HSE run on Cr3Zn (space group Cmmm) finished: energy of formation = 0.92 eV per atom
PET-OMAD-S (machine-learned potential) run on Sc4GeSe3 (space group #13) finished: energy of formation = -1.56 eV per atom
r²SCAN run on TiPdPb (space group #216) finished: energy of formation = -0.39 eV per atom
PET-OMAD-S (machine-learned potential) run on Au2CdGeSe2Te2 (space group #42) finished: energy of formation = -0.09 eV per atom
GAM run on NaTl2TaSe4 (space group #121) finished: energy of formation = -0.58 eV per atom
r²SCAN+SOC run on MoPdPt (space group #65) finished: energy of formation = -0.22 eV per atom
PET-OMAD-S (machine-learned potential) run on AgInSeS (space group #160) finished: energy of formation = -0.35 eV per atom
rVV10 run on C6H4BCl3N2Te (space group C2/m) finished: energy of formation = -0.27 eV per atom
GGA-PBEsol run on Ag2ScSbSe4 (space group #67) finished: energy of formation = -0.58 eV per atom
SevenNet-l3i5 (machine-learned potential) run on Ta3CP (space group #63) finished: energy of formation = -0.77 eV per atom
HSE06+D3(BJ) run on C5H5ClIAs (space group #11) (remark: doubtful: it includes the strain energy of another functional's geometry) finished: energy of formation = 0.06 eV per atom
SevenNet-l3i5 (machine-learned potential) run on CoPd3 (space group Pmmn) finished: energy of formation = 0.05 eV per atom
PET-MAD-S 1.6 (machine-learned potential) run on BaBiF6 (space group #12) (remark: doubtful: it includes the strain energy of another functional's geometry) finished: energy of formation = -2.98 eV per atom
r²SCAN run on Nb5Se4 (space group #87) finished: energy of formation = -0.80 eV per atom
vdW-DF-cx run on CaPbZn2O2S2 (space group P3m1) finished: energy of formation = -1.57 eV per atom
GGA-PBEsol run on In3Ga3AsSb5 (space group #25) finished: energy of formation = 0.01 eV per atom
GGA-PBEsol run on W4IrRhAl6 (space group P-3m1) finished: energy of formation = -0.32 eV per atom
WC run on AgAuCdSiSe4 (space group #82) finished: energy of formation = -0.25 eV per atom
SCAN run on PbMn2F6 (space group #162) (remark: doubtful: it includes the strain energy of another functional's geometry) finished: energy of formation = -2.75 eV per atom
r²SCAN run on C4F6 (space group R-3m) (remark: doubtful: it includes the strain energy of another functional's geometry) finished: energy of formation = -1.15 eV per atom
r²SCAN+D3(BJ) run on Ga5As2Sb3 (space group #160) (remark: doubtful: it includes the strain energy of another functional's geometry) finished: energy of formation = -0.26 eV per atom
LAK run on Ti4MoCo3 (space group P4/mmm) (remark: doubtful: it includes the strain energy of another functional's geometry) finished: energy of formation = -0.10 eV per atom
HSE run on Sc2BiSb (space group #187) (remark: doubtful: it includes the strain energy of another functional's geometry) finished: energy of formation = -1.00 eV per atom
r²SCAN run on Rb2CdSnTe4 (space group #121) finished: energy of formation = -0.80 eV per atom